Relaxed structures from a DFT study of interstitial H in amorphous In-Al oxide (In:Al = 2:1)

They can include metastable forms and reference structures, such as a clean host or a free molecule. Learned potentials proposed many of the starting structures, and made any amorphous part.

A periodic cell (Al20HIn40O90, charge +1), relaxed in r2SCAN:
151
Lattice="12.4341 0 0 0 12.4341 0 0 0 12.4341" pbc="T T T"
O 8.759 2.86 0.091
O 7.954 8.381 0.134
In 0.757 4.323 0.192
Al 6.229 7.878 0.202
O 5.411 9.418 0.297
O 7.555 11.575 0.335
In 4.213 2.323 0.403
O 9.617 5.968 0.401
O 1.796 6.131 0.451
O 10.781 0.934 0.726
O 6.173 1.584 0.677
In 0.748 0.733 0.809
O 2.911 0.665 0.894
O 11.276 3.957 0.892
Al 2.394 9.014 1.212
In 10.545 11.293 1.208
O 6.85 4.641 1.42
In 3.42 5.413 1.6
Al 11.773 8.07 1.593
O 2.129 3.714 1.677
Al 10.289 5.249 1.947
O 6.303 7.4 1.91
O 0.066 11.49 1.883
O 3.497 7.881 1.976
O 0.833 8.852 2.026
O 10.414 9.079 2.139
O 2.639 10.544 2.074
Al 3.615 12.003 2.083
In 8.457 8.136 2.229
O 5.238 11.375 2.211
In 6.878 2.754 2.312
O 11.652 6.46 2.33
In 10.517 2.018 2.502
O 4.697 2.794 2.468
In 7.306 11.746 2.481
O 0.227 1.835 2.557
In 5.185 9.253 2.566
O 8.281 1.254 2.869
O 8.925 6.224 2.925
Al 0.916 10.411 2.985
O 9.502 11.353 2.991
Al 1.226 3.152 3.054
O 10.015 3.906 3.14
O 7.209 9.648 3.115
In 6.507 5.676 3.201
O 4.306 5.807 3.434
O 3.42 0.431 3.63
Al 3.306 7.279 3.701
Al 3.928 2.118 3.827
O 0.281 4.383 3.785
Al 0.188 6.12 3.81
Al 10.269 9.957 3.921
O 1.668 6.931 4.051
O 6.991 3.818 4.162
O 12.006 9.864 4.194
O 2.392 2.814 4.32
O 4.223 8.601 4.408
O 9.261 8.572 4.508
O 1.709 10.899 4.551
O 10.627 1.607 4.769
O 7.053 11.77 4.784
In 8.879 0.462 4.872
In 11.032 3.812 5.009
In 9.191 6.485 5.026
O 7.082 6.756 4.966
O 11.331 6.098 5.081
Al 2.808 12.142 5.116
O 4.83 2.047 5.325
In 7.676 9.738 5.3
O 9.638 10.939 5.457
Al 0.526 10.051 5.714
Al 7.535 3.492 5.813
Al 1.87 2.669 6.008
O 9.147 4.327 5.963
O 7.628 1.708 6.138
O 4.153 11.508 6.073
In 5.845 0.359 6.18
O 2.027 0.876 6.232
O 0.143 2.932 6.231
In 4.066 9.348 6.352
In 11.791 1.049 6.53
Al 4.684 3.191 6.642
In 5.961 6.611 6.613
O 6.131 9.237 6.582
O 12.346 11.489 6.628
O 6.068 4.342 6.703
O 3.042 3.777 6.779
O 11.959 8.917 6.833
O 2.054 9.788 6.843
In 11.728 6.805 7.021
O 9.572 6.704 7.175
O 4.099 7.17 7.231
O 1.324 6.639 7.271
In 10.415 10.46 7.333
O 10.067 0.522 7.655
O 8.535 9.519 7.718
O 5.062 2.161 7.998
In 1.621 11.745 7.973
O 11.547 4.988 8.079
O 6.561 12.159 8.093
O 8.075 3.266 8.23
In 9.543 4.643 8.179
In 2.68 5.377 8.208
In 1.399 8.437 8.343
In 8.238 1.17 8.506
O 6.668 7.126 8.524
In 6.63 10.105 8.507
O 0.49 0.991 8.674
In 8.638 7.626 8.767
O 4.597 9.53 9.035
In 6.21 3.585 9.079
O 1.551 3.864 9.228
O 11.046 10.863 9.201
O 4.534 5.119 9.392
In 4.755 7.447 9.367
O 3 12.422 9.366
Al 12.293 4.236 9.466
O 1.432 10.229 9.541
In 4.953 0.721 9.635
O 2.671 7.167 9.64
In 11.163 0.434 9.656
O 12.314 7.873 9.721
O 11.121 2.957 9.816
O 9.134 5.739 9.942
In 1.952 1.948 10.015
O 6.775 1.632 10.053
O 9.335 0.909 10.445
O 9.666 8.422 10.351
In 3.313 10.429 10.518
O 7.259 10.058 10.562
In 11.724 9.682 10.701
O 3.87 2.189 10.766
H 0.862 11.7 10.819
O 6.56 4.42 10.9
O 12.348 5.34 10.886
Al 5.024 5.189 11.14
In 10.649 6.642 11.108
O 4.946 11.611 11.117
In 1.324 7.258 11.247
O 5.404 6.908 11.418
Al 8.72 9.473 11.408
O 0.095 11.94 11.363
O 0.725 2.32 11.761
In 10.673 2.582 11.786
In 7.747 1.131 11.857
O 2.369 9.097 11.905
O 10.103 10.418 11.898
Al 6.226 10.741 11.915
In 8.073 4.787 12.169
O 11.873 8.018 12.264
O 4.141 4.443 12.402

A periodic cell (Al20HIn40O90, charge +1), relaxed in HSE06:
151
Lattice="12.4341 0 0 0 12.4341 0 0 0 12.4341" pbc="T T T"
O 8.798 2.84 0.016
O 7.957 8.378 0.142
In 0.781 4.351 0.174
Al 6.232 7.887 0.198
O 5.425 9.428 0.311
O 7.535 11.593 0.331
In 4.235 2.324 0.422
O 9.592 5.923 0.393
O 1.834 6.135 0.366
O 6.206 1.638 0.654
In 0.777 0.739 0.823
O 10.774 0.946 0.756
O 2.923 0.68 0.932
O 11.319 3.998 0.901
Al 2.393 9.037 1.201
In 10.567 11.298 1.201
O 6.866 4.593 1.485
In 3.423 5.459 1.565
Al 11.773 8.07 1.583
O 2.131 3.782 1.69
Al 10.305 5.247 1.947
O 6.309 7.384 1.9
O 0.07 11.507 1.89
O 3.488 7.893 1.961
O 0.827 8.867 2.002
O 10.412 9.065 2.134
O 2.632 10.554 2.075
Al 3.618 12.004 2.108
In 8.458 8.13 2.227
O 5.239 11.373 2.23
O 11.666 6.463 2.326
In 6.853 2.715 2.368
O 0.247 1.86 2.546
In 10.541 1.99 2.544
O 4.7 2.723 2.497
In 7.314 11.732 2.47
In 5.191 9.251 2.554
O 8.267 1.231 2.885
O 8.949 6.231 2.925
Al 0.91 10.413 2.983
O 9.507 11.339 2.968
Al 1.239 3.179 3.052
O 10.036 3.889 3.127
O 7.209 9.64 3.1
In 6.493 5.667 3.218
O 4.303 5.823 3.4
O 3.414 0.412 3.659
Al 3.304 7.288 3.684
O 0.285 4.389 3.805
Al 0.192 6.122 3.81
Al 3.917 2.092 3.862
Al 10.266 9.954 3.909
O 1.67 6.937 4.037
O 6.968 3.81 4.187
O 12.001 9.862 4.191
O 2.389 2.812 4.326
O 4.231 8.605 4.385
O 9.245 8.581 4.501
O 1.7 10.889 4.55
O 10.615 1.594 4.759
O 7.056 11.773 4.77
In 8.867 0.462 4.88
In 11.032 3.812 5.003
In 9.197 6.499 5.015
O 7.083 6.726 4.976
O 11.333 6.097 5.08
Al 2.796 12.122 5.135
In 7.673 9.755 5.272
O 4.809 2.027 5.368
O 9.627 10.936 5.453
Al 0.526 10.043 5.713
Al 7.523 3.482 5.83
O 9.141 4.326 5.946
Al 1.861 2.653 6.011
O 7.614 1.698 6.133
O 4.153 11.493 6.069
In 5.841 0.332 6.168
O 2.021 0.864 6.238
O 0.131 2.902 6.211
In 4.087 9.341 6.33
In 11.783 1.035 6.526
In 5.964 6.572 6.617
O 6.154 9.309 6.575
O 12.346 11.484 6.621
Al 4.664 3.184 6.674
O 6.049 4.338 6.711
O 3.019 3.769 6.798
O 11.966 8.902 6.829
O 2.065 9.783 6.834
In 11.739 6.778 7.021
O 9.588 6.722 7.15
O 4.133 7.222 7.205
O 1.321 6.616 7.304
In 10.422 10.459 7.324
O 10.064 0.533 7.635
O 8.558 9.533 7.769
In 1.6 11.739 7.99
O 5.038 2.203 8.055
In 9.514 4.675 8.126
O 11.525 4.937 8.066
O 6.563 12.177 8.081
O 8.071 3.269 8.204
In 2.648 5.346 8.257
In 1.41 8.44 8.325
In 8.222 1.166 8.497
O 6.679 7.126 8.5
In 6.644 10.133 8.507
O 0.482 0.981 8.679
In 8.648 7.633 8.756
In 6.23 3.593 9.095
O 4.636 9.53 9.058
O 11.096 10.878 9.175
O 1.521 3.845 9.251
In 4.763 7.455 9.341
O 4.526 5.13 9.396
O 2.998 12.43 9.357
Al 12.256 4.202 9.471
O 1.457 10.225 9.527
O 2.679 7.176 9.623
In 11.14 0.453 9.651
In 4.925 0.758 9.668
O 12.334 7.884 9.713
O 11.145 2.88 9.867
O 9.17 5.782 9.863
In 1.917 1.929 10.035
O 6.752 1.659 10.055
O 9.265 0.8 10.377
O 9.665 8.42 10.366
In 3.323 10.436 10.491
O 7.256 10.053 10.568
In 11.643 9.64 10.664
O 3.815 2.172 10.813
H 0.817 11.687 10.833
O 6.593 4.502 10.873
O 12.305 5.32 10.874
Al 5.034 5.219 11.135
In 10.626 6.61 11.121
O 4.945 11.613 11.108
In 1.33 7.31 11.226
O 5.395 6.938 11.408
Al 8.709 9.472 11.418
O 0.082 12.014 11.369
In 7.758 1.129 11.831
O 0.743 2.342 11.802
In 10.744 2.609 11.849
O 2.382 9.119 11.898
O 10.096 10.413 11.909
Al 6.223 10.746 11.909
In 8.038 4.729 12.242
O 11.858 7.998 12.253
O 4.214 4.452 12.428

A periodic cell (Al20HIn40O90, charge -1), relaxed in r2SCAN:
151
Lattice="12.4341 0 0 0 12.4341 0 0 0 12.4341" pbc="T T T"
O 4.276 4.49 0.002
O 7.986 8.468 0.135
In 0.775 4.385 0.18
Al 6.267 7.928 0.188
In 4.269 2.322 0.343
O 7.488 11.546 0.272
O 9.671 5.999 0.381
O 5.411 9.437 0.382
O 1.829 6.173 0.459
O 6.245 1.61 0.591
In 0.832 0.604 0.793
O 10.714 0.901 0.849
O 3.016 0.599 0.869
O 11.306 3.95 0.906
In 10.549 11.269 1.247
Al 2.402 8.963 1.31
O 7.091 4.558 1.394
O 2.178 3.761 1.63
In 3.459 5.46 1.594
Al 11.79 8.07 1.623
Al 10.296 5.245 1.929
O 6.341 7.348 1.866
O 0.013 11.501 2.043
O 3.527 7.853 2.067
O 0.847 8.815 2.122
O 2.634 10.532 2.114
Al 3.624 11.985 2.148
In 8.48 8.117 2.205
O 10.427 9.073 2.151
In 6.914 2.7 2.299
O 11.667 6.454 2.329
O 5.237 11.366 2.331
O 4.736 2.73 2.42
In 7.321 11.718 2.439
O 0.341 1.818 2.482
In 10.63 2.005 2.558
In 5.197 9.218 2.631
O 8.253 1.196 2.897
O 8.956 6.219 2.929
Al 1.255 3.188 2.981
Al 0.899 10.386 3.047
O 9.476 11.299 3.015
O 9.999 3.884 3.116
In 6.587 5.617 3.145
O 7.22 9.616 3.097
O 4.377 5.773 3.439
O 3.333 0.465 3.639
O 0.233 4.357 3.712
Al 3.906 2.136 3.784
Al 0.194 6.093 3.807
Al 3.356 7.221 3.79
Al 10.279 9.927 3.95
O 1.715 6.819 4.063
O 7.011 3.777 4.159
O 12.005 9.779 4.245
O 2.428 2.949 4.255
O 9.263 8.545 4.503
O 4.218 8.576 4.504
O 1.676 10.896 4.584
O 10.659 1.596 4.734
O 7.067 11.753 4.785
In 8.904 0.44 4.89
O 7.073 6.701 4.932
In 10.985 3.842 5.004
In 9.168 6.473 5.047
O 11.33 6.102 5.071
Al 2.698 12.194 5.147
O 4.807 2.071 5.275
In 7.698 9.738 5.272
O 9.643 10.908 5.472
Al 7.506 3.509 5.846
Al 0.521 10.026 5.757
Al 1.828 2.789 5.921
O 9.134 4.319 5.984
O 4.08 11.54 6.026
In 5.764 0.343 6.068
O 1.871 1.011 6.088
O 7.575 1.693 6.125
O 0.111 3.062 6.194
In 11.911 1.093 6.476
O 6.175 9.151 6.494
In 4.06 9.414 6.481
Al 4.644 3.216 6.592
In 5.938 6.675 6.58
O 12.317 11.491 6.584
O 3.016 3.837 6.729
O 6.021 4.356 6.663
O 11.897 8.937 6.882
O 1.989 9.746 6.87
In 11.666 6.845 7.017
O 9.512 6.718 7.176
O 4.052 7.066 7.242
O 1.267 6.607 7.282
In 10.414 10.516 7.396
O 10.017 0.574 7.479
O 8.547 9.592 7.768
O 4.946 2.171 7.947
O 6.376 12.144 8.007
O 11.498 5.072 8.082
O 7.973 3.288 8.172
In 2.697 5.385 8.203
In 8.012 1.146 8.313
In 9.533 4.569 8.295
In 1.2 11.596 8.284
In 1.417 8.364 8.364
O 6.631 7.135 8.516
In 6.599 10.105 8.459
O 0.349 1.103 8.568
O 4.587 9.54 8.706
In 8.594 7.636 8.778
In 6.099 3.582 9.081
O 11.439 11.027 9.13
O 1.492 3.893 9.209
O 2.774 0.059 9.376
O 4.517 5.104 9.424
In 4.712 7.554 9.352
In 10.881 0.627 9.483
In 4.795 0.677 9.549
Al 12.247 4.319 9.459
O 1.531 10.032 9.615
O 2.666 7.107 9.661
O 10.953 3.128 9.76
O 12.284 7.954 9.798
O 8.887 0.383 10.05
O 6.574 1.67 9.979
In 1.846 1.964 9.974
O 9.148 5.786 9.983
O 9.607 8.51 10.314
O 7.161 10.03 10.546
O 3.781 2.176 10.753
O 6.614 4.506 10.844
In 11.989 9.921 10.821
O 12.343 5.394 10.899
H 11.444 0.748 11.143
Al 5.085 5.264 11.132
In 10.678 6.805 11.083
In 2.771 10.939 11.072
O 4.792 11.577 11.093
In 1.338 7.324 11.269
O 5.422 6.994 11.382
Al 8.711 9.589 11.381
In 7.716 1.085 11.663
O 0.838 11.564 11.691
O 0.753 2.367 11.794
In 10.886 2.502 11.81
O 10.162 10.496 11.854
Al 6.119 10.731 11.87
In 8.219 4.738 12.036
O 2.421 9.035 12.022
O 8.867 2.778 12.11
O 11.907 8.098 12.312

A periodic cell (Al20HIn40O90, charge -1), relaxed in HSE06:
151
Lattice="12.4341 0 0 0 12.4341 0 0 0 12.4341" pbc="T T T"
O 4.32 4.5 0.015
O 7.993 8.472 0.145
In 0.766 4.384 0.175
Al 6.277 7.932 0.182
O 7.445 11.572 0.263
In 4.261 2.328 0.359
O 9.664 5.952 0.368
O 1.837 6.159 0.414
O 5.418 9.434 0.374
O 6.236 1.66 0.566
In 0.848 0.592 0.787
O 3.014 0.605 0.89
O 10.733 0.923 0.876
O 11.315 3.929 0.918
Al 2.378 8.986 1.312
In 10.54 11.295 1.255
O 7.096 4.537 1.433
O 2.183 3.796 1.625
In 3.454 5.487 1.561
Al 11.779 8.072 1.626
Al 10.294 5.249 1.933
O 6.345 7.343 1.857
O 0.001 11.509 2.04
O 3.508 7.874 2.055
O 0.83 8.823 2.13
O 2.599 10.548 2.116
In 8.475 8.129 2.212
O 10.42 9.067 2.162
Al 3.61 11.982 2.164
In 6.881 2.682 2.32
O 11.672 6.447 2.319
O 5.21 11.337 2.338
O 4.726 2.687 2.441
In 7.284 11.699 2.425
O 0.41 1.819 2.475
In 10.746 2.066 2.546
In 5.192 9.201 2.619
O 8.154 1.152 2.9
O 8.968 6.237 2.927
Al 1.296 3.202 2.984
O 9.456 11.289 3.004
O 10.013 3.889 3.12
O 7.204 9.611 3.089
Al 0.88 10.398 3.053
In 6.579 5.614 3.152
O 4.374 5.789 3.395
O 3.339 0.451 3.661
O 0.234 4.339 3.71
Al 3.912 2.114 3.816
Al 0.196 6.074 3.793
Al 3.349 7.222 3.772
Al 10.27 9.932 3.949
O 1.716 6.796 4.044
O 6.999 3.776 4.164
O 2.443 2.947 4.272
O 11.994 9.797 4.254
O 4.217 8.564 4.494
O 9.246 8.556 4.504
O 1.665 10.9 4.587
O 10.651 1.591 4.708
In 8.887 0.444 4.834
O 7.062 11.743 4.79
O 7.077 6.667 4.939
In 10.98 3.842 5.013
In 9.173 6.484 5.042
O 11.336 6.09 5.059
Al 2.699 12.181 5.163
O 4.806 2.049 5.31
In 7.694 9.754 5.255
O 9.637 10.921 5.471
Al 7.506 3.501 5.843
Al 0.525 10.026 5.764
Al 1.829 2.771 5.931
O 9.136 4.317 5.984
O 4.086 11.526 6.029
In 5.772 0.321 6.07
O 1.881 0.999 6.104
O 7.586 1.686 6.12
O 0.104 3.03 6.175
In 11.884 1.084 6.477
O 6.191 9.16 6.479
In 4.077 9.404 6.47
Al 4.641 3.206 6.616
In 5.957 6.651 6.588
O 12.328 11.493 6.599
O 3.01 3.825 6.744
O 6.023 4.34 6.671
O 11.899 8.932 6.88
O 2.002 9.716 6.85
In 11.681 6.835 6.996
O 9.539 6.74 7.149
O 4.077 7.03 7.242
O 1.265 6.611 7.315
In 10.418 10.504 7.384
O 10.028 0.587 7.494
O 8.562 9.594 7.794
O 4.936 2.195 7.99
O 6.392 12.148 7.999
O 11.503 5.06 8.061
O 7.986 3.284 8.181
In 2.704 5.389 8.21
In 8.012 1.148 8.304
In 9.546 4.561 8.297
In 1.197 11.624 8.286
In 1.423 8.377 8.367
In 6.614 10.11 8.447
O 6.656 7.139 8.5
O 0.334 1.106 8.579
O 4.621 9.511 8.676
In 8.62 7.633 8.764
In 6.121 3.588 9.087
O 11.416 11.02 9.131
O 1.49 3.908 9.22
In 4.731 7.54 9.335
O 2.762 0.086 9.378
O 4.529 5.103 9.433
In 10.871 0.608 9.487
Al 12.244 4.337 9.459
In 4.772 0.708 9.577
O 1.538 10.061 9.588
O 2.68 7.125 9.658
O 10.958 3.149 9.774
O 12.311 7.989 9.82
O 9.186 5.813 9.932
O 8.877 0.416 10.045
O 6.56 1.672 9.979
In 1.827 1.981 9.979
O 9.607 8.499 10.324
O 7.167 10.029 10.543
O 3.743 2.168 10.79
O 6.645 4.539 10.832
In 11.978 9.928 10.82
O 12.333 5.406 10.9
H 11.428 0.746 11.147
Al 5.106 5.273 11.132
In 10.669 6.8 11.094
In 2.756 10.941 11.057
O 4.773 11.559 11.071
In 1.343 7.338 11.262
O 5.435 7.003 11.373
Al 8.714 9.582 11.38
In 7.695 1.092 11.656
O 0.834 11.558 11.69
O 0.746 2.368 11.798
In 10.883 2.5 11.8
O 10.157 10.496 11.874
Al 6.11 10.726 11.85
O 2.395 9.054 12.025
O 8.871 2.76 12.097
In 8.197 4.693 12.091
O 11.893 8.086 12.318

A periodic cell (Al20In40O90), relaxed in r2SCAN:
150
Lattice="12.4341 0 0 0 12.4341 0 0 0 12.4341" pbc="T T T"
In 0.827 4.347 0.135
O 8.002 8.434 0.116
Al 6.279 7.905 0.181
In 4.278 2.303 0.344
O 7.519 11.548 0.262
O 9.697 5.98 0.376
O 1.844 6.148 0.443
O 5.436 9.419 0.361
O 6.251 1.582 0.602
O 10.811 0.879 0.689
In 0.822 0.596 0.785
O 3.013 0.576 0.838
O 11.372 3.979 0.927
In 10.575 11.238 1.218
Al 2.415 8.963 1.312
O 7.019 4.598 1.365
O 2.177 3.713 1.615
In 3.464 5.42 1.594
Al 11.806 8.059 1.617
Al 10.326 5.236 1.931
O 6.353 7.36 1.871
O 0.024 11.489 2.033
O 3.538 7.848 2.057
O 0.859 8.81 2.117
O 10.443 9.074 2.131
O 2.643 10.531 2.109
Al 3.64 11.978 2.127
In 8.499 8.107 2.191
In 6.939 2.718 2.251
O 5.256 11.359 2.296
O 4.744 2.728 2.408
O 11.674 6.459 2.353
In 7.339 11.727 2.424
O 0.299 1.802 2.479
In 10.585 1.944 2.502
In 5.217 9.215 2.612
O 8.331 1.219 2.836
O 8.968 6.202 2.913
Al 1.239 3.162 2.973
Al 0.915 10.379 3.045
O 9.518 11.319 2.995
O 10.009 3.848 3.086
In 6.572 5.628 3.138
O 7.248 9.626 3.071
O 4.369 5.765 3.433
O 3.357 0.451 3.623
O 0.252 4.355 3.715
Al 3.923 2.127 3.776
Al 0.208 6.09 3.822
Al 3.361 7.224 3.779
Al 10.298 9.927 3.934
O 7.001 3.766 4.1
O 1.719 6.837 4.085
O 2.427 2.918 4.242
O 12.02 9.77 4.241
O 9.278 8.54 4.477
O 4.245 8.569 4.492
O 1.702 10.87 4.586
O 10.68 1.566 4.7
O 7.085 11.775 4.74
In 8.923 0.435 4.883
O 7.093 6.674 4.932
In 10.997 3.805 4.972
In 9.193 6.474 5.019
O 11.339 6.07 5.092
Al 2.737 12.169 5.131
In 7.71 9.744 5.231
O 4.823 2.053 5.272
O 9.653 10.895 5.464
Al 7.499 3.487 5.761
Al 0.546 9.982 5.75
Al 1.849 2.763 5.914
O 9.116 4.305 5.946
O 4.118 11.535 6.032
In 5.809 0.344 6.08
O 1.882 0.973 6.076
O 7.613 1.701 6.113
O 0.123 3.018 6.179
In 11.956 1.035 6.389
O 6.218 9.148 6.478
In 4.1 9.399 6.467
Al 4.675 3.181 6.605
In 5.956 6.636 6.577
O 12.34 11.447 6.589
O 3.042 3.79 6.74
O 6.063 4.312 6.654
O 11.928 8.89 6.888
O 2.021 9.721 6.871
In 11.692 6.782 7.049
O 9.525 6.699 7.177
O 4.075 7.044 7.242
O 1.278 6.543 7.317
In 10.447 10.494 7.39
O 10.053 0.554 7.461
O 8.594 9.575 7.789
O 5.002 2.117 7.95
O 6.493 12.125 7.993
O 11.458 4.961 8.096
In 9.446 4.665 8.172
In 2.732 5.342 8.218
In 1.288 11.555 8.241
O 8.033 3.242 8.279
In 8.114 1.126 8.355
In 1.454 8.327 8.359
In 6.635 10.08 8.439
O 6.663 7.114 8.506
O 0.438 1.058 8.563
O 4.625 9.523 8.687
In 8.614 7.643 8.788
In 6.133 3.508 9.107
O 11.434 11.059 9.148
O 1.52 3.848 9.21
In 4.744 7.537 9.345
O 2.829 0.024 9.363
In 11.012 0.682 9.408
Al 12.261 4.222 9.448
O 4.553 5.061 9.404
In 4.852 0.618 9.556
O 1.535 10.007 9.607
O 2.703 7.085 9.671
O 11.108 2.892 9.828
O 12.312 7.904 9.788
O 6.659 1.559 9.993
In 1.911 1.932 9.977
O 9.156 5.758 9.977
O 9.146 0.611 10.189
O 9.654 8.484 10.317
O 7.207 10.046 10.532
O 3.847 2.146 10.737
In 11.989 9.888 10.788
O 6.601 4.421 10.876
O 12.318 5.304 10.877
Al 5.085 5.226 11.122
In 10.71 6.761 11.073
In 2.752 10.954 11.077
O 4.798 11.547 11.098
In 1.371 7.328 11.274
O 5.454 6.952 11.373
Al 8.737 9.556 11.374
O 0.779 11.618 11.612
In 7.773 1.099 11.725
O 0.714 2.288 11.756
O 10.177 10.483 11.83
In 10.853 2.599 11.866
Al 6.145 10.722 11.862
In 8.194 4.783 12.046
O 2.412 9.058 12.024
O 8.855 2.821 12.283
O 11.928 8.07 12.302
O 4.229 4.462 12.403

A periodic cell (Al20HIn40O90, charge +1), relaxed in r2SCAN:
151
Lattice="12.4341 0 0 0 12.4341 0 0 0 12.4341" pbc="T T T"
O 8.739 2.9 0.04
O 7.96 8.411 0.111
In 0.708 4.301 0.211
Al 6.241 7.88 0.161
O 5.402 9.409 0.228
O 7.563 11.583 0.331
In 4.211 2.302 0.376
O 9.627 6.007 0.404
O 1.809 6.08 0.503
In 0.69 0.646 0.712
O 10.678 0.953 0.692
O 6.165 1.566 0.699
O 2.874 0.684 0.857
O 11.225 3.931 0.894
Al 2.315 9.075 1.215
In 10.436 11.332 1.18
O 6.88 4.676 1.373
In 3.431 5.281 1.619
O 2.096 3.636 1.65
Al 11.75 8.059 1.676
Al 10.249 5.257 1.949
O 6.301 7.415 1.873
O 3.466 7.961 1.924
O 12.394 11.464 1.869
Al 3.577 12.025 2.043
O 0.804 8.858 2.101
O 2.549 10.612 2.053
O 5.191 11.364 2.138
In 8.438 8.148 2.209
O 10.382 9.078 2.17
In 6.882 2.799 2.276
In 10.518 2.075 2.434
O 4.672 2.874 2.443
O 11.634 6.43 2.353
O 0.201 1.774 2.493
In 5.163 9.25 2.504
In 7.243 11.774 2.462
O 8.265 1.276 2.826
O 8.899 6.237 2.932
Al 1.197 3.075 3.031
Al 0.847 10.456 2.998
O 9.442 11.355 2.987
O 7.173 9.661 3.084
O 9.978 3.914 3.152
In 6.529 5.699 3.167
O 4.322 5.843 3.379
O 3.45 0.458 3.595
Al 3.287 7.295 3.623
Al 3.936 2.152 3.806
O 0.251 4.309 3.768
Al 0.19 6.05 3.8
Al 10.231 9.964 3.917
O 1.681 6.847 4.005
O 6.989 3.837 4.143
O 11.964 9.892 4.225
O 2.373 2.796 4.306
O 4.204 8.605 4.36
O 9.225 8.579 4.521
O 1.661 10.968 4.541
O 7.003 11.796 4.736
In 8.861 0.471 4.796
O 10.619 1.602 4.843
In 11.008 3.781 5.024
In 9.176 6.48 5.039
O 7.06 6.761 4.959
O 11.333 6.071 5.068
Al 2.819 12.167 5.069
O 4.835 2.067 5.306
In 7.623 9.756 5.25
O 9.581 10.954 5.441
Al 0.508 10.075 5.726
Al 7.553 3.487 5.786
Al 1.855 2.68 6.001
O 9.151 4.323 5.984
O 7.646 1.705 6.106
O 4.128 11.524 6.072
In 5.851 0.378 6.182
O 2.064 0.892 6.222
O 0.133 2.919 6.273
In 4.051 9.335 6.3
Al 4.689 3.191 6.638
In 5.945 6.584 6.604
O 6.114 9.275 6.575
In 11.732 1.057 6.652
O 6.09 4.328 6.708
O 12.348 11.496 6.678
O 3.044 3.778 6.766
O 2.045 9.741 6.77
O 11.923 8.945 6.85
In 11.722 6.84 6.973
O 9.571 6.692 7.169
O 4.096 7.186 7.226
O 1.324 6.652 7.287
In 10.353 10.469 7.311
O 10.088 0.305 7.798
O 8.531 9.537 7.764
In 1.75 11.822 7.859
O 5.093 2.158 7.985
O 11.588 5.09 8.093
O 6.575 12.167 8.086
O 8.131 3.206 8.241
In 2.687 5.372 8.208
In 9.62 4.57 8.275
In 1.426 8.426 8.359
O 6.654 7.126 8.501
In 6.611 10.113 8.508
In 8.293 1.121 8.553
O 0.448 0.963 8.689
In 8.624 7.593 8.748
H 12.225 10.522 8.913
In 6.259 3.586 9.041
O 4.589 9.55 9.086
O 1.551 3.861 9.237
O 11.297 10.627 9.213
O 3.043 0.038 9.318
O 4.549 5.108 9.355
In 4.759 7.465 9.363
O 1.486 10.28 9.371
Al 12.312 4.307 9.471
In 4.986 0.744 9.637
O 2.694 7.146 9.667
O 11.005 3.155 9.751
In 11.284 0.242 9.864
O 12.412 8.018 9.881
In 1.927 1.921 10.019
O 9.128 5.71 9.995
O 6.826 1.604 10.07
O 9.633 8.386 10.307
O 9.43 0.894 10.479
O 7.294 10.107 10.545
In 3.255 10.532 10.504
O 3.853 2.186 10.75
O 6.551 4.378 10.881
O 12.371 5.39 10.909
Al 5.024 5.167 11.107
In 10.665 6.727 11.112
In 12.137 9.803 11.11
O 4.939 11.639 11.124
In 1.358 7.177 11.281
O 5.43 6.883 11.39
Al 8.76 9.464 11.361
O 0.13 11.886 11.402
O 0.612 2.319 11.699
In 10.64 2.592 11.705
In 7.771 1.137 11.888
O 2.143 9.227 11.894
O 10.157 10.399 11.853
Al 6.234 10.746 11.888
In 8.103 4.84 12.084
O 4.131 4.418 12.362
O 11.887 8.001 12.366
